- SrPtCu4 [P-6m2, No. 187]: SCAN heat of formation -0.29 eV atom⁻¹
- Y2ZnGeO6 [R-3]: HSE06 heat of formation -2.64 eV atom⁻¹